| Crystal | Symmetry | System | Method | Remark | Result |
|---|---|---|---|---|---|
| In5NiPd8 | Amm2 | - | SOGGA | - | electronic DOS in a window of about ±0.4 eV centered on the Fermi energy 0.445 states/eV per atom |
| IrNb2O8Ru | Imm2 | - | GGA-PBEsol | - | electronic DOS in a window of about ±0.4 eV centered on the Fermi energy 0.316 states/eV per atom; spin polarization P close to the Fermi level -18.65 %; maximum local spin moment 0.531 μB |
| Co8MoNiTa2 | P3m1 | - | SOGGA | - | electronic DOS in a window of about ±0.4 eV centered on the Fermi energy 1.417 states/eV per atom; spin polarization P close to the Fermi level -22.47 %; maximum local spin moment 1.379 μB |
| La5LuSb6 | C2/m | - | r2SCAN meta-GGA | - | electronic DOS in a window of about ±0.4 eV centered on the Fermi energy 0.121 states/eV per atom |
| Cu3AsSe4 | Amm2 | - | PBEsol+D3(BJ) | - | electronic DOS in a window of about ±0.4 eV centered on the Fermi energy 0.555 states/eV per atom |
| Ge4Pt2Ta3Zr | P1 | - | GGA-PBEsol | - | electronic DOS in a window of about ±0.4 eV centered on the Fermi energy 0.389 states/eV per atom |
| C4MoSi2Zr | P3m1 | ordering with P3m1 symmetry, 40% of pairs unlike | mBEEF | doubtful: the average over energy may be far from the value at the Fermi level itself, and can even change the other way | electronic DOS in a window of about ±0.4 eV centered on the Fermi energy 0.343 states/eV per atom |
| Cr3NbZr2N6 | P3m1 | on the lattice of Cr3NbTi2N6 | r2SCAN meta-GGA | - | electronic DOS in a window of about ±0.4 eV centered on the Fermi energy 0.438 states/eV per atom; spin polarization P close to the Fermi level -14.29 %; maximum local spin moment 2.161 μB |
| AuMnNi4 | P-1 | - | HSE06 hybrid DFT | not the ground state | electronic DOS in a window of about ±0.4 eV centered on the Fermi energy 0.289 states/eV per atom; spin polarization P close to the Fermi level -22.06 %; maximum local spin moment 4.223 μB |
| MoN6TaW4 | P-6m2 | (11-20) biaxial strain, ε = +1.5% | GGA-PBEsol | - | electronic DOS in a window of about ±0.4 eV centered on the Fermi energy 0.488 states/eV per atom; elastic strain energy 10.67 meV per atom; mean in-plane normal stress in the tension-positive convention 11.64 GPa |
| AgF12Sb2 | P-1 | - | r2SCAN+D3(BJ) | - | electronic DOS in a window of about ±0.4 eV centered on the Fermi energy 0.210 states/eV per atom; G_Hill 9.10 GPa; VRH-averaged elastic modulus E 23.70 GPa; VRH Poisson's ratio 0.302 |
| Al5NbTi6 | Cmmm | (010) biaxial strain, ε = +1.6% | HSE06 hybrid DFT | - | electronic DOS in a window of about ±0.4 eV centered on the Fermi energy 0.553 states/eV per atom; elastic strain energy 6.563 meV per atom; mean in-plane normal stress in the tension-positive convention 3.881 GPa |
| Al3IrTa2 | P63/mmc | - | optB88-vdW | - | electronic DOS in a window of about ±0.4 eV centered on the Fermi energy 0.522 states/eV per atom |
| SrFeRhAs2 | C2 | - | HISS | - | electronic DOS in a window of about ±0.4 eV centered on the Fermi energy 0.277 states/eV per atom |
| Al3Hf2Mn4 | P-3m1 | AFM stacking of FM (11-20) layers | PBEsol+SOC | - | electronic DOS in a window of about ±0.4 eV centered on the Fermi energy 0.883 states/eV per atom; maximum local spin moment 1.483 μB; largest absolute orbital contribution to an atom's magnetic moment 0.007 μB; energy relative to the FM-initialized state 32.31 meV per Mn atom |
| Se4W3 | P63/m | same cell size and shape as Nb3Se4 | HSE06 hybrid DFT | doubtful: the average over energy may be far from the value at the Fermi level itself, and can even change the other way | electronic DOS in a window of about ±0.4 eV centered on the Fermi energy 0.449 states/eV per atom |